compound	symmetry	functional	result
Y2Au3Ga	Pmm2	r²SCAN	Y 4d electron count per atom (filled states) 2.1; occupied Y 4d band centre relative to E_F -2.75 eV; Au 5d electron count per atom (filled states) 9.6; occupied Au 5d band centre relative to E_F -4.94 eV; Ga 4s electron count per atom (filled states) 1.3; occupied Ga 4s band centre relative to E_F -6.69 eV
Ca3PI3	I4132	r²SCAN+rVV10	P 3p electron count per atom (filled states) 5.0; occupied P 3p band center relative to the valence band maximum -0.40 eV; I 5p electron count per atom (filled states) 5.7; occupied I 5p band center relative to the valence band maximum -2.50 eV
MgGa3Sn	Pmmn	r²SCAN	Ga 4s electron count per atom (filled states) 1.3; occupied Ga 4s band centre relative to E_F -5.90 eV; Ga 4p electron count per atom (filled states) 2.2; occupied Ga 4p band centre relative to E_F -3.86 eV; Sn 5s electron count per atom (filled states) 1.6; occupied Sn 5s band centre relative to E_F -6.48 eV
Tb2Au2In	P4/mbm	r²SCAN	Tb 5d electron count per atom (filled states) 2.2; occupied Tb 5d band centre relative to E_F -2.67 eV; Au 5d electron count per atom (filled states) 9.5; occupied Au 5d band centre relative to E_F -5.22 eV; In 5s electron count per atom (filled states) 1.2; occupied In 5s band centre relative to E_F -5.55 eV
Cs2CeGe3O9	#176	r²SCAN	Cs 5p electron count per atom (filled states) 5.9; occupied Cs 5p band center relative to the valence band maximum -6.01 eV; Ce 5d electron count per atom (filled states) 1.4; occupied Ce 5d band center relative to the valence band maximum -2.22 eV; Ce 4f electron count per atom (filled states) 0.9; occupied Ce 4f band center relative to the valence band maximum -0.88 eV
NiRh5Ga6	C2/m	r²SCAN	Ga 4p electron count per atom (filled states) 2.1; occupied Ga 4p band centre relative to E_F -4.83 eV
Rb2Tm2NpS6	#12	r²SCAN+rVV10	S 3p electron count per atom (filled states) 4.8; occupied S 3p band center relative to the valence band maximum -1.88 eV
Hg2UF6	#162	r²SCAN+rVV10	F 2p electron count per atom (filled states) 5.4; occupied F 2p band centre relative to E_F -4.42 eV